First-principles data

HSE06 hybrid DFT predicts that Al3 Ni1 [Pmmm, no. 47] has a calculated band gap of 0.00 eV. Experiment gives Al3 Ni1 (Pnma) a band gap of 0 eV (metallic, no gap).

HSE06 hybrid DFT predicts that Mg1 Pt2 Si2 [C2/m, no. 12] has a calculated band gap of 0.00 eV.